Computed values

With BEEF-vdW on rescaled rev-vdW-DF2 geometries, we obtain for one Sb solute atom at a top-plane substitutional site of the Ir(211) stepped surface (remark: the same calculation in rev-vdW-DF2 missed its lab check on pure metals) a substitutional impurity formation energy (μ_Sb set by gaseous SbH3 minus 3/2 H2, μ_Ir by bulk solid Ir) of -3.58 eV and a ΔE_seg (this site minus the equivalent site at 4.6 Å depth) of -3.51 eV.

Calculations on Al0.75Sc0.25N, layered hexagonal, buckling suppressed by constraint, Ga dopant on 8.33% of cation sites (-2% biaxial strain relative to the wurtzite phase's (0001) plane, one Al32Sc12Ga4N48 SQS cell) with PBEsol (remark: not checked against measurements) yield a unit-cell parameter a of 3.164 Å and a c-axis lattice parameter of 4.603 Å.

Calculations on the process H2O2 + Si(GeH3)(OSiH3)3 → H2O + Si(OGeH3)(OSiH3)3 in the aqueous phase (undissociated solutes at 1 mol L⁻¹ in pure water, no explicit solvent molecules) with ωB97M-V/SMD//B3LYP-D4 (remark: checked against only a few measurements) yield a free energy of reaction ΔGr (T = 25 °C) of -474.0 kJ mol⁻¹ and a reaction electronic energy of -489.7 kJ mol⁻¹.

With PBEsol, we obtain for perovskite (SrTiO3)_4 containing 1 substitutional Hf at Ti positions ((001) epitaxy on SrVO3, misfit fully accommodated elastically, film symmetry P4) (remark: not checked against measurements; for one orientation of the dopants) a calculated band gap of 2.25 eV.

With r2SCAN with a full core hole, we obtain for an O atom (neighbours Ga at 1.94 Å (which has 6 O), In at 2.06 Å (6 O), In at 2.12 Å (6 O)) in amorphous In-Ga oxide (In:Ga = 3:1) (defect-free, quenched sample 4, 1 eV broadening, energy scale calibrated to ZnO's measured peak) (remark: such values missed their lab check; a learned potential made the glass) a X-ray absorption peak energy Ep (O K edge, 5th of 5 peaks) of 543.6 eV.

Calculations on MoCl5 adsorbed on a full inhibitor layer of butanethiol (bound by BuSH → C4H9S* + H*; 5.1 per nm²) on bare C54-TiSi2(001) (1.57 nm² cell, gas at 10 Pa) with transition-state theory on r2SCAN+rVV10 (remark: not checked against measurements; each molecule is taken to wait as the bound ion; the adsorbed precursor is ionized, so this holds only at about one per cell; the slab has a lower form; with estimated vibrations) yield a log10 θeq of the intact molecule at 400 °C, neglecting reactions of -1.7.

Calculations on an O atom (bonded to 1 In, 1 Ga and 1 Zn at 1.85 to 2.09 Å) in amorphous InGaZnO4 with a low mass density of 4.75 g cm⁻³ (defect-free, melt-quenched sample 6) with r²SCAN (remark: such values missed their lab check; a learned potential made the glass; the sign means little, as η is near 1) yield a nuclear quadrupole coupling constant C_Q of ¹⁷O of -4.01 MHz and a quadrupole asymmetry parameter η of 0.97.

Calculations on the aqueous conversion of [SbF(OH)2(H2O)] (seesaw, singlet) to [SbF(OH)2] (trigonal pyramidal, singlet) (balanced by liquid water) with LC-ωPBE-D3(BJ)/SMD//B3LYP-D4 with no outer waters (remark: not checked against measurements) yield a standard-state Gibbs free energy change (25 °C) of -9.9 kJ mol⁻¹.